triclinic NbTa2B4 in P1; HSE03+SOC (remark: doubtful: it includes the strain energy of another functional's geometry); mixing enthalpy with respect to Immm Ta3B4 and Immm Nb3B4: -5.225 meV per atom